Calculated properties

Formula & Space group & Case & Method & Median heat-carrier MFP [nm] & κ-weighted median phonon speed [km s⁻¹] & Median phonon lifetime (heat-carrying modes) [ps] \\
\hline
Zn$_2$SeS & P3m1, trigonal & at 600 K & r2SCAN meta-GGA & 110 & 2.4 & 34 \\
orthorhombic magnesium tin nitride & - & at 600 K & r2SCAN meta-GGA & 160 & 3.3 & 41 \\
orthorhombic Ge1 S1 Se3 Zr1 & Cmc2$_1$ & temp. 300 K & r²SCAN+rVV10 & 50 & 2.1 & 22 \\
CoTeO$_4$ & P2$_1$/c, monoclinic & at 600 K & r²SCAN+U & 20 & 3.6 & 5.4 \\
monoclinic strontium metaniobate & - & at 300 K & r2SCAN meta-GGA & 22 & 3.0 & 6.7 \\
Rb2LiVS4 & Fddd & at 300 K & r²SCAN+rVV10 & 2.6 & 1.5 & 2.1 \\
Cr$_3$AlMg$_2$S$_8$ & R$\bar{3}$m, rhombohedral & at 600 K & r2SCAN meta-GGA & 61 & 3.6 & 13 \\
Y$_2$SiO$_4$S & Pbcm, orthorhombic & at 300 K & r2SCAN meta-GGA & 15 & 3.1 & 5.4 \\
NaI$_3$O$_8$ & P$\bar{4}$, tetragonal & at 300 K & r2SCAN meta-GGA & 7.7 & 1.4 & 5.5 \\
AuMgO$_2$ & Cmmm, orthorhombic & at 300 K & r2SCAN meta-GGA & 40 & 3.0 & 15 \\
AlPd$_2$ & Pnma, orthorhombic & at 300 K & r2SCAN meta-GGA & 17 & 2.3 & 5.8 \\
Cu3CrS4 & P-43m & at 300 K & r2SCAN meta-GGA & 110 & 2.1 & 49 \\
orthorhombic praseodymium scandate & - & at 600 K & r2SCAN meta-GGA & 33 & 3.3 & 8.4 \\
silver(II) oxide (AgO) & P2$_1$/c, monoclinic & at 300 K & r2SCAN meta-GGA & 12 & 1.9 & 7.7 \\
CaAl2P2 & P63/mmc & at 300 K & r2SCAN meta-GGA & 38 & 3.7 & 11 \\
Tm(SO4)(OH) & P21/c & at 600 K & r2SCAN meta-GGA & 9.4 & 2.3 & 3.5 \\